r²SCAN+U gives SrCoRuO₅ (strontium cobalt ruthenium oxide) (No. 15) a cell volume per atom of 12.9 Å^3/atom.
r²SCAN+rVV10 predicts that the (110) facet of zirconium dioxide (No. 29) has a surface energy per unit area of 1.88 J m⁻². In the lab, ZrO2 (amorphous) shows a mean surface energy of 0.5 J/m² (surface in air, drop solution calorimetry).
r2SCAN gives calcium tetraboride (No. 62) a compression modulus of 153 GPa.
r2SCAN gives the (015) facet of ReNi₂ intermetallic (No. 71) (spin-restricted) a surface energy per unit area of 2.83 J m⁻².
HSE06 predicts that Zn₄Ga₂O₇ (zinc gallium oxide) (No. 194) has a calculated min. direct gap of 2.78 eV.
r²SCAN+rVV10 gives PbTe₃ (lead telluride) (No. 123) a shear modulus of 14 GPa and a modulus of elasticity in tension of 39 GPa.
PBEsol gives the (111) facet of LaAgIn₅ intermetallic (No. 123) a surface energy per unit area of 0.73 J m⁻².
r²SCAN+rVV10 gives the (210) facet of orthorhombic magnesium tin nitride (remark: may be polar) a surface energy per unit area of 2.06 J m⁻².